Simulation summary

compound	space group	theory	remark	ΔH_mix relative to Sn2Si3C5 (P3m1) and Sn2Si3Ge5 (P3m1) [meV/atom]
trigonal Sn2Si3GeC4	P3m1, no. 156	SevenNet-0 (machine-learned potential)	doubtful: the cell and its end members may not have kept one structure	5.166